{"formula": "V_Ga near the Al2O3/In0.5Ga0.5As(001) interface with As termination", "case": "2.4 Å into the In0.5Ga0.5As from interface 1, the upper As-terminated (001) face of In0.5Ga0.5As against Al2O3, site bonded to 4 As", "xc": "HSE06", "remark": "one site in one model", "net spin moment (charge state 0) [μB]": 1, "shortest distance across the vacancy, As-As (charge state 0) [Å]": 2.47, "largest Hirshfeld spin of one atom, on As (charge state 0) [μB]": 0.60}
{"formula": "vacant Si site near the interface of SiO2 on 4H-SiC(1-100)", "case": "depth 1.1 Å on the 4H-SiC side of interface 2, 3C+1O coordination", "xc": "HSE06", "remark": "one site in one model; its rebonding leaves an atom further out short of a bond; a broken-symmetry spin state", "net spin moment (charge state -1) [μB]": 1, "shortest distance across the vacancy, O-C (charge state -1) [Å]": 2.86, "largest Hirshfeld spin of one atom, on C (charge state -1) [μB]": 0.53}
{"formula": "near-interface Ge_Si in an a-SiO2/a-InGaZnO4 stack", "case": "4-coordinated site (all O) in amorphous SiO2, 0.9 Å away from interface 2", "xc": "HSE06", "remark": "one site in one model", "net spin moment (charge state 0) [μB]": 0.00, "length of the Ge atom's shortest bond, to O (charge state 0) [Å]": 1.737, "intrinsic atomic orbital (IAO) charge of the Ge atom (charge state 0) [e]": 1.68}